First-principles data

Task: estimate the r2SCAN+rVV10 result for TaOBr3 in P42/mnm.
Answer: magnetic moment per atom 0.00 μB per atom

Q: What does r2SCAN give for TaNd$_{3}$N$_{4}$ in C2/c, #15 (remark: 4f moments left out)?
A: The magnetic moment per atom is 0.00 μB per atom.

Task: estimate the r2SCAN0 result for PtSi$_{15}$O$_{32}$ in C2, #5.
Answer: magnetic moment per atom 0.00 μB per atom

Q: What does r2SCAN give for Mo$_{4}$TaSi in P4$_{2}$/mmc, #131?
A: The magnetic moment per atom is 0.00 μB per atom.

Task: estimate the r2SCAN result for BaNiAl4Si2 in R-3m.
Answer: magnetic moment per atom 0.00 μB per atom

Q: What does r2SCAN give for Ti7B4O3 in Immm?
A: The magnetic moment per atom is 0.00 μB per atom.

Task: estimate the r2SCAN result for PdOsRe$_{3}$Ti$_{5}$ in Pm, #6.
Answer: magnetic moment per atom 0.00 μB per atom

Task: estimate the r2SCAN result for Zr$_{6}$Sc$_{15}$CsB$_{24}$Sb$_{6}$N$_{6}$ in P$\bar{6}$2m, #189.
Answer: magnetic moment per atom 0.00 μB per atom

Q: What does r2SCAN give for Ga$_{2}$Pd$_{2}$La in I4/mmm, #139?
A: The magnetic moment per atom is 0.00 μB per atom.

Q: What does r2SCAN give for AlBeZnLiS$_{4}$ in P2$_{1}$, #4?
A: The magnetic moment per atom is 0.00 μB per atom.

Task: estimate the r2SCAN+rVV10 result for ThAs$_{3}$N in P2$_{1}$/m, #11.
Answer: magnetic moment per atom 0.00 μB per atom

Q: What does r2SCAN give for W$_{3}$HfCs$_{2}$O$_{12}$ in P4$_{3}$32, #212?
A: The magnetic moment per atom is 0.00 μB per atom.

Q: What does r2SCAN give for double perovskite MoZnBa$_{2}$O$_{6}$?
A: The magnetic moment per atom is 0.00 μB per atom.

Task: estimate the r2SCAN result for ZnHg$_{4}$Hf$_{2}$ in P4/mmm, #123.
Answer: magnetic moment per atom 0.00 μB per atom

Q: What does r2SCAN+U give for MoSi2O7 in Cccm?
A: The magnetic moment per atom is 0.00 μB per atom.

Q: What does r2SCAN give for AuCaSb in P6$_{3}$mc, #186?
A: The magnetic moment per atom is 0.00 μB per atom.